formula, space group, system, functional, result
FeN, "F-43m, no. 216", (110) slab, r2SCAN meta-GGA, surface energy γ 1.71 J m⁻²
SrBi2O4, "C2/m, no. 12", -, r2SCAN+U, mean atomic volume 19.0 A^3/atom
ThNi2Ir3, "P6/mmm, no. 191", -, "r2SCAN, from the Fermi surface", average plasma frequency ωp 4.34 eV
Sc5AsS6, "P-1, no. 2", (14-1) slab, r2SCAN meta-GGA, surface energy γ 0.59 J m⁻²